First-principles data

compound & system & method & remark & energy of the transition state less that on the clean surface, both relative to the gas [eV] \\
\hline
the reaction CH3OH* → CH3O* + H* on Mo(110) precovered with 4.5 N(CH3)2 per nm² & 1.12 nm² cell & r²SCAN+rVV10//rev-vdW-DF2 & the same calculation in rev-vdW-DF2 missed its lab check on clean surfaces' barriers; the layer rearranges into a higher form than its reference, and a lower one may exist; it binds differently on the clean surface & 0.56 \\
the reaction AlH3(N(CH3)3)* → AlH3* + N(CH3)3* on Ru(0001) precovered with 9.8 O per nm² & 1.02 nm² cell & r²SCAN+rVV10//rev-vdW-DF2 & the same calculation in rev-vdW-DF2 missed its lab check on clean surfaces' barriers; the barrier may be too high, as the path starts above the reactants' lowest state & 0.66 \\
reaction RhCp(CO)2* + O* → Rh(CO)2* + cyclo[CH(O)CHCHCHCH]* on Rh(211) precovered with 7.9 O per nm² & cell cross-section 1.78 nm^2 & rev-vdW-DF2 & this method missed its lab check on clean surfaces' barriers; the layer rearranges into a higher form than its reference, and a lower one may exist; the clean surface's cell may differ in width & 3.09 \\
the reaction Ir(CH2CHCHCH2)(Cp)* → Ir(CH2CHCHCH2)* + (Cp)* on Ir(211) precovered with 1.6 (Cp) per nm² & 1.82 nm² cell & RPBE//rev-vdW-DF2 & the barrier may be too high, as the path starts above the reactants' lowest state; the clean surface was searched harder than the layer; DFT didn't follow the whole path; the clean surface's value is doubtful; it binds differently on the clean surface & 2.86 \\